DFT results

amorphous InGaZnO4 (cooled at 270 K/ps), O atom (of a hydroxyl; neighbours Zn at 1.95 Å (which has 4 O), Zn at 2.11 Å (5 O), In at 2.35 Å (5 O); H at 0.972 Å; 0.97 Å from the defect) at interstitial H (charge -1; as a hydroxyl; nearest metals Zn at 2.4 Å, Zn at 2.5 Å, In at 2.7 Å, In at 2.8 Å and Ga at 3.2 Å); r2SCAN ΔSCF (remark: a learned potential made the glass; metals trap two of the electrons, and in HSE06 such forms are almost never as stable as charge +1; without the cell's charged background, about 0.2 eV higher per unit of positive charge); core-level O 1s binding-energy shift (relative to its element's mean in the defect-free film) 1.46 eV